Calculated properties

Q: What does PET-OMat-S (machine-learned potential) give for the (001) surface plane of orthorhombic CoWP (#62) (13.4 Å slab)?
A: The surface energy σ is 2.32 J/m^2.

Q: What does rev-vdW-DF2 give for a two-dimensional structure of 3R-molybdenum disulphide (2-layer slab)?
A: The theoretical Eg^dir is 1.702 eV.

Q: What does PBEsol give for the (001) surface of Ag2CO3 (P21/m) (14.8 Å film)?
A: The theoretical E_gap is 0.81 eV.
In the lab, bulk Ag2CO3 (monoclinic, P21/m) shows a band gap of 2.5 eV.

Task: estimate the PBE result for the (110) surface plane of B1 indium(III) phosphide (7.8 Å slab).
Answer: surface energy σ 0.53 J/m^2
In the lab, InP (F-43m) shows a surface energy of 0.86 J/m² ((110) face, fracture surface energy).

Task: estimate the SevenNet-0+D3(BJ) (machine-learned potential) result for a neutral F vacancy defect (VF) in tetragonal lithium fluoride (#139) (+0.5% biaxial (001) strain, 32-atom supercell, F-rich conditions).
Answer: defect formation energy 5.94 eV

Task: estimate the LDA result for the (001) surface plane of tetragonal lithium gallium oxide (#92) (9.6 Å slab) (remark: doubtful: it includes the strain energy of another functional's geometry).
Answer: surface energy σ 1.80 J/m^2

Q: What does PBEsol give for a neutral Al vacancy defect (VAl) (site 2 of 2) in triclinic MnZnAl4Te8 (#1) (simulation box of 28 atoms)?
A: The average nearest-neighbor outward relaxation at the defect site is -0.285 Å and the maximum atomic displacement in the host lattice is 0.502 Å.

Task: estimate the PBEsol result for the (11-20) surface of Pb4SnSe4Te (R3m) (8.7 Å film).
Answer: surface energy σ 0.35 J/m^2

Task: estimate the revPBE result for a neutral As vacancy defect (VAs) (next to 3 Ga and 1 In) in monoclinic ordered In0.4Ga0.4Al0.2As (#8) (supercell size: 30 atoms, reference: pure elements) (remark: doubtful: it includes the strain energy of another functional's geometry).
Answer: defect formation energy 2.35 eV

Task: estimate the PBE result for the (11-20) surface plane of trigonal ordered Ge0.25Si0.75 (#156) (15.6 Å slab, dangling bonds saturated with H).
Answer: slab thickness between the outermost non-H nuclei 13.69 Å and shortest distance between non-H atoms 2.358 Å

Q: What does r2SCAN give for the (010) surface plane of monoclinic sodium cuprate(III) (#12) (5.5 Å slab)?
A: The surface energy σ is 2.63 J/m^2.

Q: What does SevenNet-0 (machine-learned potential) give for Hf3Fe3Pb2Ge (P-6)?
A: The bulk elastic modulus is 102 GPa.

Q: What does LDA give for a two-dimensional structure of CdI2-type magnesium iodide (#164) (layer number N = 1)?
A: The cleaving energy is 0.12 J/m^2.

Task: estimate the PBE result for the (11-20) surface plane of trigonal Sn4C3Ge (#156) (9.4 Å slab).
Answer: electron affinity 4.42 eV

Task: estimate the RPBE result for orthorhombic TiPtSi2 (#31) (remark: doubtful: it includes the strain energy of another functional's geometry).
Answer: ΔHf -0.53 eV atom⁻¹

Task: estimate the PBEsol result for the (010) surface of Ni2Cu3Al5 (Cm) (8.0 Å film).
Answer: electron work function 4.79 eV

Task: estimate the MACE-MPA-0 (machine-learned potential) result for the (110) surface plane of tetragonal CoNiCu (#107) (8.7 Å slab).
Answer: surface energy σ 2.04 J/m^2

Q: What does PBEsol give for Sn replacing As (SnAs) (site 3 of 3) in monoclinic In6PAs5 (#3) (substituted fraction x = 1/10)?
A: The theoretical energy separation between the highest filled and lowest empty states is 0.000 eV.

Task: estimate the MACE-MPA-0 (machine-learned potential) result for trigonal Ga3PAsSb (#156) (remark: without LO-TO splitting).
Answer: highest-frequency Γ mode without LO–TO splitting 333 cm-1

Task: estimate the r2SCAN+D3(BJ) result for a two-dimensional structure of rhombohedral antimony sulfide (#166) (2-layer slab).
Answer: valence band maximum below the vacuum level 5.78 eV

Task: estimate the PBE result for Se replacing P (SeP) (site 1 of 4) in monoclinic ordered In0.8Ga0.2P0.8As0.2 (#8) (substituted fraction x = 1/12) (remark: doubtful).
Answer: substitution energy -0.07 eV

Task: estimate the PBEsol result for hexagonal Ta5NbN6 (#189).
Answer: density ρ 13.33 g/cm3, mean nearest-neighbour (NN) spacing 2.077 Å, cell length a 5.182 Å, c 5.792 Å, average distance d_avg from Ta to the 3 nearest atoms 2.127 Å and average distance d_avg from Nb to the 3 nearest atoms 2.044 Å

Task: estimate the PBEsol result for the (0001) surface plane of C40 vanadium disilicide (#181) (6.4 Å slab).
Answer: N(E) within ~0.2 eV of EF 0.690 states/eV per atom, spin polarization around the Fermi energy -0.79 % and maximum local spin moment 1.232 μB

Q: What does PBE give for tetragonal AgCuAl (#107)?
A: The elastic modulus C13 is 97.30 GPa, the elastic modulus C33 is 135.3 GPa, the elastic modulus C44 is 70.92 GPa and the Voigt-Reuss-Hill Poisson ratio ν_VRH is 0.371.

Task: estimate the PBE result for the (100) surface plane of orthorhombic MnCoSi (#62) (5.7 Å slab).
Answer: electron work function 4.00 eV

Task: estimate the PBE result for monoclinic B12Ge2C (#8) (remark: doubtful: it includes the strain energy of another functional's geometry).
Answer: ΔHf 0.11 eV atom⁻¹

Q: What does HSE06@PBE give for the (100) surface of ZrO2 (P42/nmc) (5.4 Å film)?
A: The valence band maximum below the vacuum level is 5.93 eV.

Task: estimate the PBE result for MoSiC2 (R3m) (remark: without LO-TO splitting).
Answer: highest-frequency Γ mode without LO–TO splitting 764 cm-1

Q: What does PBE+D3(BJ) give for a two-dimensional structure of rhombohedral ordered PtS0.5Te0.5 (#160) (4-layer slab)?
A: The cleaving energy is 0.99 J/m^2.

Q: What does LDA give for Rb substituting for K in KCuH3 (I4/mcm) (1 in 8) (remark: doubtful: it includes the strain energy of another functional's geometry)?
A: The substitution energy is 0.19 eV.

Task: estimate the r2SCAN result for trigonal ReMoWO9 (#156).
Answer: ΔHf -2.00 eV atom⁻¹

Q: What does PBEsol give for a neutral Ga interstitial in Ga2Al3AsSb4 (Cm) (30-atom cell, from the pure elements) (remark: doubtful)?
A: The defect formation energy is 1.50 eV.